Computed values

formula & space group & functional & remark & net spin moment [μB per atom] & measured \\
\hline
BaPd$_3$Si$_5$ & R3m & DFT-r2SCAN & - & 0.00 & - \\
Nb2PdSn2 & P63/mmc & DFT-r2SCAN & - & 0.00 & - \\
Zr$_2$IrSn & Pnma & DFT-r2SCAN & - & 0.00 & - \\
Ge$_2$WSe$_7$ & P1 & r²SCAN+rVV10 & - & 0.00 & - \\
HfNbNi$_2$ & C2/m & DFT-r2SCAN & the magnetic order is undecided & 0.11 & - \\
RuInAs$_2$ & P$\bar{3}$m1 & r²SCAN+rVV10 & - & 0.00 & - \\
Na$_4$InO$_2$F$_3$ & R$\bar{3}$m & DFT-r2SCAN & - & 0.00 & - \\
Co$_2$TiGa & I4/mmm & DFT-r2SCAN & - & 0.00 & Co2TiGa (L2_1, Fm-3m): saturation moment per atom = 0.2 μB \\